Calculated properties

## VClBr3 (space group Pmn21), at 4 GPa
r2SCAN+D3(BJ) results
a-axis length: 7.260 angstrom
length of lattice vector b: 6.070 angstrom
length of lattice vector c: 5.879 angstrom
ρ_calc: 4.180 g/cc
mean distance to the closest neighbouring atom: 2.208 angstrom
minimum first-shell coordination distance d_min of V: 2.127 angstrom

## MgRbSbBr6 (space group P312, No. 149)
r²SCAN results
a-axis length: 7.110 angstrom
length of lattice vector c: 7.643 angstrom
ρ_calc: 3.528 g/cc
mean distance to the closest neighbouring atom: 2.788 angstrom

## CsCl-type H4NF
r²SCAN results
a-axis length: 3.261 angstrom
ρ_calc: 1.774 g/cc
mean distance to the closest neighbouring atom: 1.161 angstrom
average distance between N and its 4 nearest neighbours: 1.036 angstrom
expt.: H4NF (solid, P63mc): density = 1.009 g/cm³ (298 K)

## Ga2ZnGeN4 (space group I-42m, No. 121), +4.5% biaxial strain in the (001) plane
r²SCAN results
a-axis length: 4.735 angstrom
length of lattice vector c: 8.409 angstrom
ρ_calc: 5.874 g/cc
mean distance to the closest neighbouring atom: 1.930 angstrom
minimum first-shell coordination distance d_min of N: 1.881 angstrom
first-shell N bond distance (max.): 2.079 angstrom

## indium oxide In2O3 (space group R-3, No. 148)
r²SCAN results
a-axis length: 5.551 angstrom
length of lattice vector c: 15.13 angstrom
ρ_calc: 6.851 g/cc
mean distance to the closest neighbouring atom: 2.121 angstrom
minimum first-shell coordination distance d_min of In: 2.105 angstrom
first-shell In bond distance (max.): 2.335 angstrom
expt.: In2O3 (cubic, Ia-3): density = 7.18 g/cm³ (298 K)

## Mo4S3SeTe4 (space group P3m1, No. 156), -0.8% biaxial strain in the (0001) plane
r2SCAN+rVV10 results
a-axis length: 3.335 angstrom
length of lattice vector c: 26.92 angstrom
ρ_calc: 6.850 g/cc
mean distance to the closest neighbouring atom: 2.574 angstrom
minimum first-shell coordination distance d_min of S: 2.437 angstrom
first-shell S bond distance (max.): 2.444 angstrom

## strontium magnesium zinc germanide SrMgZn2Ge2 (space group P-3m1, No. 164), -0.8% biaxial strain in the (0001) plane
r²SCAN results
a-axis length: 4.237 angstrom
length of lattice vector c: 7.945 angstrom
ρ_calc: 5.216 g/cc
mean distance to the closest neighbouring atom: 2.665 angstrom
minimum first-shell coordination distance d_min of Zn: 2.469 angstrom
first-shell Zn bond distance (max.): 2.469 angstrom

## MAX-phase GaV2C, -1.5% biaxial strain in the (0001) plane
r²SCAN results
a-axis length: 2.874 angstrom
length of lattice vector c: 12.93 angstrom
ρ_calc: 6.593 g/cc
mean distance to the closest neighbouring atom: 2.172 angstrom
minimum first-shell coordination distance d_min of Ga: 2.689 angstrom
first-shell Ga bond distance (max.): 2.874 angstrom
expt.: unstrained GaV2C (MAX phase, P63/mmc): a = 2.93, c = 12.84 Å; unstrained GaV2C (P63/mmc): density = 6.39 g/cm³ (theoretical density from lattice parameters)

## InSrClBr2 (space group P21/m, No. 11), +1.2% biaxial strain in the (001) plane
r²SCAN results
a-axis length: 7.814 angstrom
length of lattice vector b: 4.770 angstrom
length of lattice vector c: 9.372 angstrom
ρ_calc: 3.784 g/cc
mean distance to the closest neighbouring atom: 3.046 angstrom
minimum first-shell coordination distance d_min of Sr: 2.951 angstrom

## CdI2-type SiS2, at 1.5 GPa
r2SCAN+D3(BJ) results
a-axis length: 3.258 angstrom
length of lattice vector c: 5.663 angstrom
ρ_calc: 2.941 g/cc
mean distance to the closest neighbouring atom: 2.292 angstrom
minimum first-shell coordination distance d_min of Si: 2.292 angstrom
first-shell Si bond distance (max.): 2.292 angstrom
expt.: SiS2 (orthorhombic, Ibam) at ambient pressure: density = 2.04 g/cm³

## indium gallium phosphide InGa6P7 (space group Imm2, No. 44)
GGA-PBEsol results
a-axis length: 3.885 angstrom
length of lattice vector b: 27.25 angstrom
length of lattice vector c: 5.501 angstrom
ρ_calc: 4.277 g/cc
mean distance to the closest neighbouring atom: 2.365 angstrom
minimum first-shell coordination distance d_min of Ga: 2.349 angstrom

## FePtNi10 (space group C2/m), -0.8% uniaxial strain along [010]
r²SCAN results
a-axis length: 7.128 angstrom
length of lattice vector b: 7.041 angstrom
length of lattice vector c: 5.598 angstrom
ρ_calc: 10.45 g/cc
mean distance to the closest neighbouring atom: 2.463 angstrom
minimum first-shell coordination distance d_min of Pt: 2.505 angstrom